DFT results

## Ga dangling bond with two As and one O back-bond near the Al₂O₃/cation-terminated In₀.₅Ga₀.₅As(001) interface, 0.4 Å into the In0.5Ga0.5As from interface 1, the upper cation-terminated (001) face of In0.5Ga0.5As against Al2O3
HSE06 results
remark: one site in one model; one charge is only metastable; this method failed its lab check on Si and SiC
trap energy ET − Ev in In₀.₅Ga₀.₅As band-edge reference, vertical transition 0 → -1: 1.34 eV
E_relax after vertical transition (0 → -1): 0.39 eV
trap energy ET − Ev in In₀.₅Ga₀.₅As band-edge reference, vertical transition -1 → 0: 0.38 eV
E_relax after vertical transition (-1 → 0): 0.57 eV
offset ΔQ of the potential energy minima in the configuration coordinate diagram, 0/-1: 4.5 amu^½ Å